Simulation summary

According to r2SCAN+rVV10 on r2SCAN geometries, an extra Y atom in phosphosilicate glass with one P to eight Si (charge +1, Fermi level at mid-gap, mean over cells' lowest sites) (remark: not checked against measurements; the glass is a bond-switching model) has an incorporation energy with respect to bulk Y of -3.79 eV and a dissolution energy with respect to a free Y atom of -8.12 eV. According to PBE0-D3(BJ) on r2SCAN+rVV10 geometries, one Ar atom in non-crystalline GeO2 (lowest-energy site in one cell, centered 3.25 Å from the nearest atom of the pristine glass, shortest contact Ar–O 3.29 Å) (remark: not checked against measurements; a learned potential made the glass) has a solution energy E_sol (gas-phase reference, negative = bound) of -0.24 eV. According to optB86b-vdW on r2SCAN geometries, a manganese-on-oxygen substitution (Mn_{O}) in IrO2 [P42/mnm, tetragonal] (remark: not checked against measurements) has a solution energy of Mn relative to bulk Mn and O2 of 4.29 eV. According to optB86b-vdW on r2SCAN geometries, a magnesium-on-tungsten substitution (Mg_{W}) in WN [Pm-3m, cubic] (remark: not checked against measurements) has a defect formation energy of dissolved Mg, chemical potentials fixed by bulk Mg and bulk W of 1.19 eV. According to PBEsol on r2SCAN geometries, an yttrium-on-aluminum substitution (Y_{Al}) in AlNi [Pm-3m, cubic] (rich limits from the elemental reference phases or the onset of spontaneous vacancy formation, neglecting secondary compound phases) (remark: not checked against measurements) has an Y impurity formation energy in the Ni-rich limit, referenced to bulk Y of 0.64 eV and an Y impurity formation energy in the Al-rich limit, referenced to bulk Y of 1.76 eV. According to optB86b-vdW on r2SCAN geometries, a lithium-on-tantalum substitution (Li_{Ta}) in TaN [P-6m2, hexagonal] (rich limits from the elemental reference phases or the onset of spontaneous vacancy formation, neglecting secondary compound phases) (remark: not checked against measurements; a structure wasn't relaxed in its final electronic state) has a Li impurity formation energy in the Ta-rich limit, referenced to bulk Li of 2.25 eV and a Li impurity formation energy in the N-rich limit, referenced to bulk Li of -0.41 eV. At the RPBE on rescaled r2SCAN geometries level, the bound N–vacancy pair, with the vacancy on the Mo site, in Mo3Si [Pm-3n, cubic] (N with 1 Si and 3 Mo neighbors, including Mo vacancy formation, chemical potentials from gaseous N2 for N and the pure element for Mo) (remark: not checked against measurements) shows an E_sol (no ZPE) of 3.03 eV and a ZPE-corrected solution energy (ZPE from r2SCAN) of 3.04 eV. According to optB86b-vdW on r2SCAN geometries, a germanium interstitial defect (Ge_{i}) in Ti2CN [I41/amd, tetragonal] (alloy with an ordered atomic arrangement) (remark: not checked against measurements; it pushes an atom of N off its site) has a heat of solution of Ge from bulk germanium of 8.57 eV. At the r2SCAN level, a zirconium-on-niobium substitution (Zr_{Nb}) in Al3Nb [I4/mmm, tetragonal] (rich limits from the elemental reference phases or the onset of spontaneous vacancy formation, neglecting secondary compound phases) (remark: not checked against measurements) shows a Zr impurity formation energy in the Nb-rich limit, referenced to bulk Zr of 0.15 eV and a Zr impurity formation energy in the Al-rich limit, referenced to bulk Zr of -1.77 eV. At the PBEsol on r2SCAN geometries level, an iridium-on-aluminum substitution (Ir_{Al}) in AlOs [Pm-3m, cubic] (remark: not checked against measurements) shows a defect formation energy of dissolved Ir, chemical potentials fixed by bulk Ir and bulk Al of 2.06 eV. At the r2SCAN+rVV10 on r2SCAN geometries level, an extra Bi atom in hydrogenated amorphous silicon nitride (SiN:H) with 20% H (charge +2, Fermi level at mid-gap, mean over cells' lowest sites) (remark: not checked against measurements; the glass is a bond-switching model; the guest binds to a flaw of the glass in some cells) shows an incorporation energy with respect to bulk Bi of 3.48 eV and a dissolution energy with respect to a free Bi atom of 0.93 eV. At the r2SCAN+rVV10 on rescaled r2SCAN geometries level, the bound O–vacancy pair, with the vacancy on the Ti site, in TaTiN2 [I41/amd, tetragonal] (O next to 1 Ti and 2 Ta and 3 N, including the vacancy's formation, O taken from O2 gas, removed Ti referred to the pure element) (remark: not checked against measurements; the real crystal is probably full of vacancies, unlike this ideal one) shows an E_sol (no ZPE) of 1.01 eV and a ZPE-corrected solution energy (ZPE from r2SCAN) of 1.08 eV. At the r2SCAN level, B trapped at a vacancy of Ti in Ti5Si3 [P63/mcm] (the lowest of the inequivalent Ti sites, B next to 1 Si and 8 Ti, one Si atom moved from its own site to a site of Ti, including the vacancy's formation, B taken from B2H6 with release of H2, removed Ti referred to the pure element) (remark: not checked against measurements; a site further from the vacancy may bind it more) shows an E_sol (no ZPE) of 3.02 eV and a ZPE-corrected solution energy of 2.65 eV. According to PBEsol on r2SCAN geometries, a gallium interstitial defect (Ga_{i}) in TiC [Fm-3m, cubic] (remark: not checked against measurements; it pushes an atom of C off its site) has a heat of solution of Ga from bulk gallium of 5.79 eV. According to optB86b-vdW on r2SCAN geometries, a bismuth-on-nitrogen substitution (Bi_{N}) in Nb4N3 [I4/mmm, tetragonal] (most stable of the symmetry-inequivalent sites, chemical-potential limits from the pure elements or the onset of spontaneous vacancies, other compounds neglected) (remark: not checked against measurements) has a Bi impurity formation energy in the Nb-rich limit, referenced to bulk Bi of 8.34 eV and a Bi impurity formation energy in the N-rich limit, referenced to bulk Bi of 11.03 eV. According to r2SCAN+rVV10 on rescaled r2SCAN geometries, the bound Cl–vacancy pair, with the vacancy on the Si site, in RhSi [Pnma, orthorhombic] (Cl with 6 Rh and 2 Si neighbors, incl. vacancy formation, μ_Cl from HCl with H2 released, μ_Si from pure Si) (remark: not checked against measurements) has an E_sol (no ZPE) of 3.80 eV and a ZPE-corrected solution energy (ZPE from r2SCAN) of 3.79 eV. According to rev-vdW-DF2 on r2SCAN+rVV10 geometries, one Kr atom in hydrogenated amorphous silicon, with 10% H (modelled as H12Si108) (at one cell's lowest site, centred 2.16 Å from the nearest atom of the undisturbed glass, closest contact Kr to H 2.54 Å) (remark: not checked against measurements; a learned potential made the glass) has a solution energy E_sol (gas-phase reference, negative = bound) of 0.30 eV. According to r2SCAN, La on Al's site in AuAl2 [Fm-3m] (rich limits set by the pure elements or spontaneous vacancies, ignoring other compounds) (remark: not checked against measurements) has a La impurity formation energy in the Au-rich limit, referenced to bulk La of 1.09 eV and a La impurity formation energy in the Al-rich limit, referenced to bulk La of 1.81 eV. According to r2SCAN+rVV10 on rescaled r2SCAN geometries, a phosphorus interstitial defect (P_{i}) in CoSi2 [Fm-3m, cubic] (kick-out geometry (lowest energy), P in the Co site with the ejected Co nearby, neighbours of P: 1 Co, 8 Si, host Co moved off lattice positions, P source PH3, by-product H2) (remark: not checked against measurements) has an E_sol (no ZPE) of 0.98 eV and a ZPE-corrected solution energy (ZPE from r2SCAN) of 0.80 eV. At the r2SCAN level, Ge on Nb's site in NbN [P-6m2] (rich limits set by the pure elements or spontaneous vacancies, ignoring other compounds) (remark: not checked against measurements) shows a Ge impurity formation energy in the Nb-rich limit, referenced to bulk Ge of 4.96 eV and a Ge impurity formation energy in the N-rich limit, referenced to bulk Ge of 2.31 eV. At the r2SCAN+rVV10 level, one HCl molecule in amorphous SiO2 structure of typical density obtained via bond-switching moves (lowest-energy site in one cell, centered 3.1 Å from the nearest atom of the pristine glass, shortest contact H–O 1.89 Å) (remark: not checked against measurements; the glass is a bond-switching model) shows a solution energy E_sol (gas-phase reference, negative = bound) of -0.42 eV and a vibrational zero-point contribution to the solution energy E_sol of 0.05 eV. At the RPBE on r2SCAN geometries level, a manganese interstitial defect (Mn_{i}) in Ti3SiC2 [P63/mmc, hexagonal] (remark: not checked against measurements) shows a heat of solution of Mn from bulk manganese of 1.27 eV. According to DD-PBE0 on r2SCAN geometries, Mo interstitial in a-La2Si2O7 (charge state +1, EF at midgap, averaged over the lowest-energy site of each cell) (remark: not checked against measurements; a learned potential made the glass) has a dissolution energy with respect to a free Mo atom of -2.63 eV. According to optB86b-vdW on r2SCAN geometries, interstitial Ga in TiB2 [P6/mmm] (remark: not checked against measurements; may not be converged with the cell's size; it pushes an atom of B off its site) has a heat of solution of Ga from bulk gallium of 9.11 eV. According to r2SCAN, scandium at a substitutional site (Sc_{Ag}) in Ag [Fm-3m, cubic] (remark: not checked against measurements) has a heat of solution of Sc from bulk scandium of -0.53 eV. According to RPBE on r2SCAN geometries, a rhodium-on-aluminum substitution (Rh_{Al}) in AlRu [Pm-3m, cubic] (remark: not checked against measurements) has a defect formation energy of dissolved Rh, chemical potentials fixed by bulk Rh and bulk Al of 2.11 eV. According to r2SCAN on r2SCAN+rVV10 geometries, one CO2 molecule in Si30B8O72 model of borosilicate glass with four B for every 15 Si (lowest-energy site in one cell, centered 2.85 Å from the nearest atom of the pristine glass, shortest contact C–O 2.86 Å) (remark: not checked against measurements; the glass is a bond-switching model) has a solution energy E_sol (gas-phase reference, negative = bound) of -0.19 eV. According to PBEsol on r2SCAN geometries, In interstitial in a-La2Si2O7 (charge state +1, EF at midgap, averaged over the lowest-energy site of each cell) (remark: not checked against measurements; a learned potential made the glass) has an incorporation energy with respect to bulk In of 0.57 eV and a dissolution energy with respect to a free In atom of -2.15 eV. According to optB86b-vdW on r2SCAN geometries, Ag on Au's site in Au [Fm-3m] (remark: not checked against measurements) has a heat of solution of Ag from bulk silver of -0.18 eV. At the r2SCAN level, Ga interstitial in a-Zn2SiO4 (charge state +1, EF at midgap, averaged over the lowest-energy site of each cell) (remark: not checked against measurements; a learned potential made the glass) shows an incorporation energy with respect to bulk Ga of -0.80 eV and a dissolution energy with respect to a free Ga atom of -3.64 eV. At the rev-vdW-DF2 on r2SCAN+rVV10 geometries level, one NH3 molecule in non-crystalline GeS2 (lowest-energy site in one cell, centered 1.3 Å from the nearest atom of the pristine glass, shortest contact N–Ge 1.98 Å) (remark: not checked against measurements; a learned potential made the glass) shows a solution energy E_sol (gas-phase reference, negative = bound) of -0.98 eV. According to PBEsol on r2SCAN geometries, a rhenium-on-titanium substitution (Re_{Ti}) in AlTiN2 [I41/amd, tetragonal] (alloy with an ordered atomic arrangement) (remark: not checked against measurements) has a defect formation energy of dissolved Re, chemical potentials fixed by bulk Re and bulk Ti of 3.98 eV.